Computed values

Task: estimate the GGA-PBEsol result for neutral interstitial Sb (Sb<sub>i</sub>) in Ga<sub>4</sub>In<sub>3</sub>Sb<sub>7</sub> (P1) (28-atom cell, from the pure elements) (remark: doubtful).
Answer: formation energy E<sub>f</sub> 2.50 eV